Formula  Symmetry  System  Functional  Remark  Result
Ni(CO)2(NH3) → Ni(CO)2 + NH3 (gas phase)  -  -  r2SCAN-D4//ωB97X-D3(BJ)  not checked against measurements  bond dissociation energy at 0 K 1.11 eV
wurtzite gallium(III) nitride  P6_3mc, hexagonal  Au at the Ga position  DFT (r2SCAN)  -  Au–N nearest-neighbour bond length for charge +1 2.12 Å; Au dopant offset from the lattice site at q = +1 0.03 Å; Au–N nearest-neighbour bond length for charge -1 2.10 Å; Au dopant offset from the lattice site at q = -1 0.37 Å; Au–N nearest-neighbour bond length for charge -2 2.15 Å; Au dopant offset from the lattice site at q = -2 0.44 Å
amorphous HfO2 with 6.7×10¹⁴ OH/cm²  -  trimethylgallium adsorbed, A = 1.19 nm² per cell  transition-state theory on rev-vdW-DF2//r2SCAN+rVV10  not checked against measurements; one patch of a glass that a learned potential made  Arrhenius Ea for molecular desorption at 250 °C 0.78 eV; lg(k_des/s⁻¹), molecular desorption, T = 150 °C 8.7; lg(k_des/s⁻¹), molecular desorption, T = 250 °C 10.5; lg(k_des/s⁻¹), molecular desorption, T = 350 °C 11.7; lg(k_des/s⁻¹), molecular desorption, T = 450 °C 12.5
alpha-aluminum oxide  -  Br at the O position, in the q = +1 charge state  DFT (r2SCAN)  -  separation between the bromine atom and each of its 2 nearest aluminum atoms 2.18 Å; harmonic bromine–aluminum stretch constant for the 2 closest aluminum atoms 14.3 eV/Å²; distance from Br to each of its 3rd to 4th closest Al neighbors 2.30 Å; spring constant for stretching between bromine and the 3rd to 4th closest aluminum atoms 8.5 eV/Å²
Mo(cyclo[C(CH2)CHCHCHCHCH])(PhMe) adsorbed on Mo(110)  -  -  rev-vdW-DF2  -  shortest bond from adsorbate Mo to surface Mo 2.34 Å; minimum adsorbate–surface C–Mo distance 2.14 Å; r_max(C–C), adsorbate-internal bonds 1.53 Å; d_max(Mo-C) within the adsorbate 2.48 Å
surface reaction CH3CHO_ads → CH3CO_ads + H_ads on CoAl(110), Al/Co termination  -  -  optB88-vdW//rev-vdW-DF2  the same calculation in rev-vdW-DF2 missed its lab check  intrinsic activation energy of the surface step, from the adsorbed reactant 0.04 eV; energy of the activated complex relative to the reactant in the gas phase -1.40 eV
perovskite-phase LaScO3  -  (111) film at 0% biaxial strain, space group Pnma, pseudocubic axes a ≤ b ≤ c  r2SCAN+rVV10  not checked against measurements; functionals give different space groups  lattice parameter along the a axis 4.026 Å; b-axis length 4.056 Å; c-axis length 4.056 Å; V/Z 66.23 Å3; mean octahedron–anion–octahedron bond angle 148.8 degrees; largest deviation of α, β or γ from 90° 0.4 degrees
gaseous tris(ethylcyclopentadienyl)yttrium (Y(EtCp)3)  -  Y atom (bonded to 15 C), gas phase, single molecule  r2SCAN ΔSCF on r2SCAN+rVV10 geometries  its lab check passed, but lacked some of these elements; its calibration, in a metal, may not carry over; less sure for a transition metal in a compound  Y 3d5/2 BE (vs. E_vac, one-point calibration to experiment) 162.31 eV
TiI4 adsorbed on the Si-terminated TiSi(210) surface (b < c < a)  -  -  r2SCAN+rVV10//rev-vdW-DF2  the same calculation in rev-vdW-DF2 missed its lab check  ΔE_ads (negative for stable adsorption) -3.07 eV; reaction energy of formation from solid titanium, gaseous HI and gaseous H2 -7.84 eV
5-atom Ta cluster on α-cristobalite SiO2(101) with 4.9 F per 100 Å²  -  lowest-energy geometry found, no chemical reaction with the support  rev-vdW-DF2  the same calculation in r2SCAN+rVV10 missed its lab check; rests on an intact structure that is metastable against reacting with the surface  per-atom dissociation energy of the supported cluster into isolated adatoms 4.92 eV; adatom detachment energy (one atom, final state an isolated adatom) 6.33 eV; E_f/atom, referenced to the bulk metal 3.15 eV; mean adsorption energy per atom relative to free atoms (positive = exothermic) 5.10 eV; dissociation energy into adsorbed 3-atom and 2-atom clusters 6.96 eV
the aqueous cleavage of the Ge-H bond of GeH(SiH3)(OH)-H (a cluster model of SiGe) by OH⁻  -  3 further explicit waters, etchant at 1 mol/L, associative path  ωB97M-V/SMD//B3LYP-D4  this method missed its lab check  G_rel of the reactant complex (RC) at 25 °C, with the infinitely separated reactants set to zero 15.4 kJ/mol; relative Gibbs energy of TS1 (Ge-O bond forming and H transfer, 25 °C, separated reactants taken as zero) 40.1 kJ/mol; G(first intermediate, adduct) − G(separated reactants) at 25 °C 32.0 kJ/mol; relative free energy of the bond-cleaved second intermediate bearing a new group on its center (25 °C, sum of isolated reactants set to zero) 87.1 kJ/mol; free energy of the third activated complex (H transfer) relative to the sum of the individual reactant free energies at 25 °C 92.7 kJ/mol; free energy of the product complex with respect to the isolated reactants at 25 °C 7.2 kJ/mol
gas-phase dissociative ionization e⁻ + Te(vinyl)2 → Te(vinyl) + C2H3⁺ + 2 e⁻  -  -  CCSD(T)//ωB97X-D3(BJ)  not checked against measurements  thermodynamic threshold energy at 0 K 11.23 eV